[PET-MAD-S 1.6+D3(BJ) (machine-learned potential)] Zn₃SSeTe in Cm, #8: Voigt–Reuss–Hill shear modulus = 29.19 GPa, E_VRH = 75.65 GPa
[MACE-MPA-0 (machine-learned potential)] Zr2IrAuSn2 in R3m: Voigt–Reuss–Hill shear modulus = 48.03 GPa, E_VRH = 126.2 GPa, C11 = 181.9 GPa, C12 = 81.98 GPa, C13 = 75.17 GPa, C33 = 185.3 GPa
[PET-OMat-S (machine-learned potential)] Ag₃NbO₄ in C2/c, #15 (remark: doubtful: it relaxed to a cell whose proportions differ from the given one's by over 8%): Voigt–Reuss–Hill shear modulus = 11.68 GPa, E_VRH = 32.26 GPa, frequency of the highest optical mode at Γ in the computed cell = 760.7 cm-1, νH = 0.381, polycrystalline P-wave velocity = 3.164 km s⁻¹, polycrystalline transverse sound velocity = 1.387 km s⁻¹
[SevenNet-0 (machine-learned potential)] Sc₉B₃InSn₂ in P3̄m1, #164: Voigt–Reuss–Hill shear modulus = 14.50 GPa, E_VRH = 40.94 GPa, frequency of the highest optical mode at Γ in the computed cell = 496.1 cm-1, E_mix (ref. Sc₃BIn and Sc₃BSn, both Pm3̄m) = 2.734 meV/atom, νH = 0.412, polycrystalline P-wave velocity = 4.763 km s⁻¹